DFT results

HSE06 on r2SCAN+rVV10 geometries run on B3-type BeO with Zn at 41.7% cation-site occupancy, stress-free, Be28Zn20O48 SQS supercell, one configuration (remark: not checked against measurements) finished: VBM relative to wurtzite, aligned at the anions = 0.01 eV, CBO with respect to the wurtzite phase (anion-aligned, positive if higher than in wurtzite) = -0.14 eV
HSE06 on r2SCAN+rVV10 geometries run on rock salt Al0.75Sc0.25N with Si on 8.33% of the cation sites and C on 8.33% of the anion sites, stress-free, one quasi-random Al32Sc12Si4C4N44 cell (remark: not checked against measurements) finished: VBM relative to wurtzite, aligned at the anions = 0.41 eV, CBO with respect to the wurtzite phase (anion-aligned, positive if higher than in wurtzite) = -0.51 eV
HSE06 on r2SCAN+rVV10 geometries run on layered hexagonal (held flat) ZnO with Sn on 4.17% of the cation sites and compensating vacancies on 4.17% of the cation sites, stress-free, one quasi-random Zn44Sn2O48 cell (remark: not checked against measurements) finished: VBM relative to wurtzite, aligned at the anions = -0.26 eV, CBO with respect to the wurtzite phase (anion-aligned, positive if higher than in wurtzite) = 0.07 eV
HSE06 on r2SCAN+rVV10 geometries run on Al-doped rocksalt ZnO with Al on 8.33% of cation sites and charge-compensating cation vacancies on 4.17%, stress-free, Zn42Al4O48 SQS supercell, one configuration (remark: not checked against measurements) finished: VBM relative to wurtzite, aligned at the anions = -0.23 eV, CBO with respect to the wurtzite phase (anion-aligned, positive if higher than in wurtzite) = 0.33 eV
HSE06 on r2SCAN+rVV10 geometries run on NaCl-type GaN with 2.08% Li and 4.17% Si substitution on the cation sublattice, stress-free, Ga45Si2LiN48 SQS supercell, one configuration (remark: not checked against measurements) finished: VBM relative to wurtzite, aligned at the anions = -0.30 eV, CBO with respect to the wurtzite phase (anion-aligned, positive if higher than in wurtzite) = -1.19 eV
HSE06 on r2SCAN+rVV10 geometries run on layered hexagonal Al0.67Sc0.33N co-doped with 8.33 cat% Ca and 8.33 cat% Hf, held flat, stress-free, Al24Sc16Hf4Ca4N48 SQS supercell, one configuration (remark: not checked against measurements) finished: VBM relative to wurtzite, aligned at the anions = 0.56 eV, CBO with respect to the wurtzite phase (anion-aligned, positive if higher than in wurtzite) = -0.49 eV
HSE06 on r2SCAN+rVV10 geometries run on zinc blende GaN co-doped with 4.17% Ca and 4.17% Ge on the cation sites, stress-free, Ga44Ca2Ge2N48 SQS supercell, one configuration (remark: not checked against measurements) finished: VBM relative to wurtzite, aligned at the anions = 0.44 eV, CBO with respect to the wurtzite phase (anion-aligned, positive if higher than in wurtzite) = -0.19 eV
HSE06 on r2SCAN+rVV10 geometries run on NaCl-type AlN with 4.17% Ca and 4.17% Ge substitution on the cation sublattice, stress-free, Al44Ca2Ge2N48 SQS supercell, one configuration (remark: not checked against measurements) finished: VBM relative to wurtzite, aligned at the anions = 0.50 eV, CBO with respect to the wurtzite phase (anion-aligned, positive if higher than in wurtzite) = 0.01 eV
HSE06 on r2SCAN+rVV10 geometries run on zinc blende AlN with Ga on 4.17% of the cation sites and Y on 4.17% of the cation sites, stress-free, one quasi-random Al44Ga2Y2N48 cell (remark: not checked against measurements) finished: VBM relative to wurtzite, aligned at the anions = -0.04 eV, CBO with respect to the wurtzite phase (anion-aligned, positive if higher than in wurtzite) = -0.92 eV
HSE06 on r2SCAN+rVV10 geometries run on NaCl-type AlN with 25% Mg and 25% Sn substitution on the cation sublattice, stress-free, Al24Mg12Sn12N48 SQS supercell, one configuration (remark: not checked against measurements) finished: VBM relative to wurtzite, aligned at the anions = -0.41 eV, CBO with respect to the wurtzite phase (anion-aligned, positive if higher than in wurtzite) = 1.44 eV
HSE06 on r2SCAN+rVV10 geometries run on NaCl-type AlN with 8.33% Li and 8.33% Ta substitution on the cation sublattice, stress-free, Al40Li4Ta4N48 SQS supercell, one configuration (remark: not checked against measurements) finished: VBM relative to wurtzite, aligned at the anions = -0.31 eV, CBO with respect to the wurtzite phase (anion-aligned, positive if higher than in wurtzite) = 0.18 eV
HSE06 on r2SCAN+rVV10 geometries run on NaCl-type AlN with 8.33% Zn and 8.33% Sn substitution on the cation sublattice, stress-free, Al40Zn4Sn4N48 SQS supercell, one configuration (remark: not checked against measurements) finished: VBM relative to wurtzite, aligned at the anions = 0.30 eV, CBO with respect to the wurtzite phase (anion-aligned, positive if higher than in wurtzite) = 1.24 eV
HSE06 on r2SCAN+rVV10 geometries run on layered hexagonal AlN co-doped with 25 cat% Sr and 25 cat% Ti, held flat, stress-free, Al24Sr12Ti12N48 SQS supercell, one configuration (remark: not checked against measurements) finished: VBM relative to wurtzite, aligned at the anions = 0.23 eV, CBO with respect to the wurtzite phase (anion-aligned, positive if higher than in wurtzite) = -0.49 eV
HSE06 on r2SCAN+rVV10 geometries run on NaCl-type AlN with 8.33% Mg and 4.17% V substitution on the cation sublattice, stress-free, Al42Mg4V2N48 SQS supercell, one configuration (remark: not checked against measurements) finished: VBM relative to wurtzite, aligned at the anions = 0.69 eV, CBO with respect to the wurtzite phase (anion-aligned, positive if higher than in wurtzite) = -0.65 eV